crystal  space group  case  method  result
NiO2F  C2221  -  PET-OMat-S (machine-learned potential)  shear modulus (Hill average) 30.18 GPa; Young's modulus (Hill average) 78.51 GPa; Poisson's ratio (Hill average) 0.301; longitudinal speed of sound in a polycrystal 5.000 km/s; transverse speed of sound in a polycrystal 2.668 km/s; elastic Debye temperature 402.2 K
Mg3ZnSe3Te  Pmm2  on the lattice of Cd3ZnSe3Te  PBEsol  shear modulus (Hill average) 17.27 GPa; Young's modulus (Hill average) 45.07 GPa; Poisson's ratio (Hill average) 0.305; longitudinal speed of sound in a polycrystal 4.072 km/s; transverse speed of sound in a polycrystal 2.157 km/s
Pd5Cu3  P4/mmm  -  MACE-MPA-0 (machine-learned potential)  shear modulus (Hill average) 44.82 GPa; Young's modulus (Hill average) 121.5 GPa; elastic constant C11 201.7 GPa; elastic constant C12 82.96 GPa; elastic constant C13 133.8 GPa; elastic constant C33 153.3 GPa
CsGeBiBr6  P312  -  PBEsol  shear modulus (Hill average) 3.58 GPa; Young's modulus (Hill average) 9.70 GPa; elastic constant C11 20.07 GPa; elastic constant C12 12.37 GPa; elastic constant C13 8.86 GPa